First-principles data

A Cl atom (in Cl2OV; bonded to V; accepting an H bond from O; Cl-V 2.24 Å) of the adsorbed product of the step O-H* + VOCl3 → O-VOCl2* + HCl on α-Al2O3 (0001) (hydroxylated, bridging OH: 15.3 nm⁻²) (θ = 0.73 nm⁻²) was studied in r2SCAN ΔSCF on r2SCAN+rVV10 geometries (remark: its lab check passed, but had no case like this; the product may have lower forms), where its Cl 2p3/2 core ionization energy (relative to the vacuum level of the surface with no adsorbate, calibrated using one experimental peak) equals 202.60 eV.
Within HSE06 ΔSCF on r2SCAN+rVV10 geometries, a Cl atom (bonded to Mo; Cl-Mo 2.28 Å) of intact adsorbed MoOCl4 on bare m-ZrO2(-111) surface (θ = 0.75 nm⁻²) (remark: its lab check passed, but had no case like this; partly dissociated, with a bond stretched by over 18%) is found to have a Cl 2p3/2 core ionization energy (relative to the vacuum level of the surface with no adsorbate, calibrated using one experimental peak) of 204.17 eV.
A Cl atom (bonded to Nb) of intact adsorbed NbCl5 on bare NiAl(110) (coverage 1.08 per nm²) was studied in RPBE ΔSCF on r2SCAN+rVV10 geometries (remark: its lab check passed, but had no case like this; a charge-transfer final state, so the main line may lie higher), where its Cl 2p3/2 binding energy (referenced to the Fermi level, calibrated to one measured line) equals 197.55 eV.
Within r2SCAN ΔSCF on r2SCAN+rVV10 geometries, a Cl atom (bonded to P; one of 3 alike) of intact adsorbed PCl3 on (111) surface of iridium with 25% of its fcc hollows occupied by oxygen in a 2×2 superstructure (θ = 0.98 nm⁻²) (remark: its lab check passed, but had no case like this; at best metastable, as a reacted form is lower) is found to have a Cl 2p3/2 binding energy (referenced to the Fermi level, calibrated to one measured line) of 199.13 eV.
A Cl atom (bonded to Ga; one of 3 alike) of intact adsorbed GaCl3 on Si(100)-(2×1), with one OH and one H on each dimer, and every OH on the same side of the row (coverage 0.85 per nm²) was studied in HSE06 ΔSCF on r2SCAN+rVV10 geometries (remark: its lab check passed, but had no case like this; the surface is metastable, as it has a lower form), where its Cl 2p3/2 core ionization energy (relative to the vacuum level of the surface with no adsorbate, calibrated using one experimental peak) equals 203.57 eV.
A Cl atom (in Cl3Hf; bonded to Hf, and to Hf of the surface) of reacted HfCl4 (split into Cl3Hf (on Hf and O) and Cl (on Hf)) on pristine surface of amorphous HfO2 (θ = 0.84 nm⁻²) was studied in r2SCAN ΔSCF on r2SCAN+rVV10 geometries (remark: its lab check passed, but had no case like this; one small patch, and a learned potential made the glass; other products may be lower), where its Cl 2p3/2 core ionization energy (relative to the vacuum level of the surface with no adsorbate, calibrated using one experimental peak) equals 205.02 eV.
Within r2SCAN ΔSCF on r2SCAN+rVV10 geometries, a Cl atom (in Cl3Ti; bonded to Ti, and to Ti of the surface; one of 2 alike) of the adsorbed product of the step TiCl4 → TiCl3* + Cl* on bare rutile TiO2(110) (coverage 0.87 per nm²) (remark: its lab check passed, but had no case like this; the product may have lower forms) is found to have a Cl 2p3/2 core ionization energy (relative to the vacuum level of the surface with no adsorbate, calibrated using one experimental peak) of 204.07 eV.
A Cl atom (bonded to Al of the surface) of reacted Si2Cl6 (split into Cl5Si2 (on Al) and Cl (on Al)) on clean Al(111) (θ = 0.91 nm⁻²) was studied in PBEsol ΔSCF on r2SCAN+rVV10 geometries (remark: its lab check passed, but had no case like this; other products may be lower), where its Cl 2p3/2 binding energy (referenced to the Fermi level, calibrated to one measured line) equals 198.26 eV.
Within RPBE ΔSCF on r2SCAN+rVV10 geometries, a Cl atom (bonded to In, and to Ni of the surface) of intact adsorbed InCl3 on clean NiSi(010) surface (indexed in Pnma with b as the shortest axis) (θ = 0.89 nm⁻²) (remark: its lab check passed, but had no case like this; the thin slab distorts; the surface is metastable, as it has a lower form; partly dissociated, with a bond stretched by over 18%; at best metastable, as a reacted form is lower) is found to have a Cl 2p3/2 binding energy (referenced to the Fermi level, calibrated to one measured line) of 198.26 eV.
Within PBEsol ΔSCF on r2SCAN+rVV10 geometries, a Cl atom (in AlCl2; bonded to Al; one of 2 alike) of the adsorbed product of the step O-H* + AlCl3 → O-AlCl2* + HCl on Ge(100)-(2×1), with one OH and one H on each dimer, and every OH on the same side of the row (coverage 0.78 per nm²) (remark: its lab check passed, but had no case like this; the product may have lower forms) is found to have a Cl 2p3/2 core ionization energy (relative to the vacuum level of the surface with no adsorbate, calibrated using one experimental peak) of 203.69 eV.
Within HSE06 ΔSCF on r2SCAN+rVV10 geometries, a Cl atom (bonded to Zr; one of 4 alike) of intact adsorbed ZrCl4 on β-phase Si3N4(0001) with F and NH densities of 6.0 and 6.0 per nm² (θ = 0.67 nm⁻²) (remark: its lab check passed, but had no case like this) is found to have a Cl 2p3/2 core ionization energy (relative to the vacuum level of the surface with no adsorbate, calibrated using one experimental peak) of 204.63 eV.